Task: estimate the r²SCAN result for Sr2MnN3 [Cmce].
Answer: mean atoms-in-molecules (AIM) basin volume for Sr 17.4 Å^3, mean atoms-in-molecules (AIM) basin volume for Mn 8.2 Å^3 and mean atoms-in-molecules (AIM) basin volume for N 16.6 Å^3